1. IrNaB(001) slab in Fmmm: the study of adsorption in BEEF-vdW (on RPBE's structures) BEEF-vdW error estimate for E_ads(H) 0.16 eV, BEEF-vdW uncertainty in the adsorption energy of CO 0.21 eV, standard deviation of E_ads(H) − E_ads(CO) over the BEEF-vdW ensemble 0.30 eV
2. SnCdCu₂Te₄(001) slab in I4̄2m: the study of adsorption in BEEF-vdW (on RPBE's structures) BEEF-vdW error estimate for E_ads(H) 0.17 eV, BEEF-vdW error estimate for E_ads(S) 0.09 eV, BEEF-vdW ensemble uncertainty in the adsorption energy difference between H and S 0.11 eV
3. HgAu₂Th₂(201) slab in P4/mbm: the study of adsorption in BEEF-vdW (on RPBE's structures) BEEF-vdW error estimate for E_ads(H) 0.12 eV, BEEF-vdW uncertainty in the adsorption energy of CO 0.27 eV, standard deviation of E_ads(H) − E_ads(CO) over the BEEF-vdW ensemble 0.19 eV
4. Rh₄Tm₅Ge₁₀(110) slab in P4/mbm, slab: large: the study of adsorption in BEEF-vdW (on RPBE's structures) BEEF-vdW error estimate for E_ads(H) 0.07 eV
5. Ga₂Ta(010) slab in Cmcm, slab: large: the study of adsorption in BEEF-vdW (on RPBE's structures) BEEF-vdW error estimate for E_ads(H) 0.14 eV
6. La₂Te(001) slab in I4/mmm: the study of adsorption in BEEF-vdW (on RPBE's structures) BEEF-vdW error estimate for E_ads(H) 0.17 eV, BEEF-vdW error estimate for E_ads(S) 0.24 eV, BEEF-vdW ensemble uncertainty in the adsorption energy difference between H and S 0.15 eV
7. In₃RhNi₅Ge₃(100) slab in Pmm2: the study of adsorption in BEEF-vdW (on RPBE's structures) BEEF-vdW error estimate for E_ads(H) 0.09 eV, BEEF-vdW error estimate for E_ads(S) 0.27 eV, BEEF-vdW ensemble uncertainty in the adsorption energy difference between H and S 0.22 eV
8. V₃AsO(130) slab in Cmcm, slab: large: the study of adsorption in BEEF-vdW (on RPBE's structures) BEEF-vdW error estimate for E_ads(H) 0.10 eV